HISS run on an O vacancy with added H near the interface of amorphous Al2O3 on bixbyite In2O3(001), 7.3 Å into the bixbyite In2O3 from interface 1 (remark: one site in one model; a metastable level in HSE06; the passivant doesn't stay bonded at the defect; the same calculation in HSE06 missed its lab check) finished: +2/+1 transition level above the VBM of bixbyite In2O3 = 2.03 eV